At the r²SCAN level, a neutral He interstitial defect (He(i)) in PdCaAs2 (P21/m) (32-atom cell) shows a density of states within about 0.4 eV of the Fermi level of 0.332 states/eV per atom.
According to r²SCAN, Hf6NO (R-3) has a density of states within about 0.4 eV of the Fermi level of 0.478 states/eV per atom.
According to HISS, a Sn substitutional on Sb (SnSb) in Sc2SbSe (Pnma) (1 in 8) has a density of states within about 0.4 eV of the Fermi level of 0.349 states/eV per atom.
At the r²SCAN+D3(BJ) level, ordered Hf0.5Zr0.5Se1.5Te0.5 (P-3m1) shows a density of states within about 0.4 eV of the Fermi level of 0.186 states/eV per atom.